harmonic transition-state theory on r2SCAN+rVV10//rev-vdW-DF2 gives the reaction SiH4* → SiH3* + H* on Ru(0001) precovered with 11.8 F per nm² (1.02 nm² cell) (remark: the same calculation in rev-vdW-DF2 missed its lab check on clean surfaces' barriers; the barrier may be too high, as the path starts above the reactants' lowest state; the layer rearranges into a higher form than its reference, and a lower one may exist; a lower path, on which other bonds change too, may exist; the barrier may be too low, as DFT didn't follow the whole path) a log10 k<sub>fwd</sub> (s⁻¹) at 200 °C of 5.8, a log10 k<sub>fwd</sub> (s⁻¹) at 300 °C of 7.2 and a log10 k<sub>fwd</sub> (s⁻¹) at 400 °C of 8.1.
harmonic transition-state theory on rev-vdW-DF2 gives the reaction Mo(CH2CHCH2)Cp(CO)2* + O* → Mo(cyclo[CCHCHCHCH])(CH2CHCH2)(CO)2* + OH* on Mo(110) precovered with 4.6 O per nm² (1.75 nm² cell) (remark: this method missed its lab check on clean surfaces' barriers; the barrier may be too high, as the path starts above the reactants' lowest state; may be too fast, as any rise to the separated fragments isn't counted) a log10 of the forward rate coefficient in s⁻¹ per surface site at 200 °C, for unit coverages of the reactants of -8.7, a log10 of the forward rate coefficient in s⁻¹ per surface site at 300 °C, for unit coverages of the reactants of -5.1 and a log10 of the forward rate coefficient in s⁻¹ per surface site at 400 °C, for unit coverages of the reactants of -2.5.
harmonic transition-state theory on RPBE//rev-vdW-DF2 predicts that the decomposition SiI<sub>3</sub>CH<sub>3</sub>* → CH<sub>3</sub>* + SiI<sub>3</sub>* on MoSi<sub>2</sub>(110) (tetragonal, Mo/Si-terminated) (remark: a much lower path may exist) has a log10 k<sub>fwd</sub> (s⁻¹) at 200 °C of -4.9, a log10 k<sub>fwd</sub> (s⁻¹) at 300 °C of -1.7, a log10 k<sub>fwd</sub> (s⁻¹) at 400 °C of 0.6, a log₁₀(k_−1/s⁻¹), reverse step, per site with θ = 1 for each reacting adsorbate, T = 300 °C of 0.8 and a log10 of the reaction probability per gas-surface collision at 300 °C of -9.5.
harmonic transition-state theory on r2SCAN+rVV10//rev-vdW-DF2 predicts that IrCl(CO)<sub>3</sub>(ads) → IrCl(CO)<sub>2</sub>(ads) + CO(ads) on Cl-covered Ir(111), initial Cl coverage 6.8 atoms nm⁻² (1.03 nm² cell) (remark: the same calculation in rev-vdW-DF2 missed its lab check on clean surfaces' barriers; the layer rearranges into a higher form than its reference, and a lower one may exist; may be too fast, as any rise to the separated fragments isn't counted) has a log10 k<sub>fwd</sub> (s⁻¹) at 200 °C of 7.5, a log10 k<sub>fwd</sub> (s⁻¹) at 300 °C of 8.4, a log10 k<sub>fwd</sub> (s⁻¹) at 400 °C of 9.0 and a log10 of the unblocked reaction probability per gas-surface encounter at 300 °C (no blocking by the layer) of 0.0.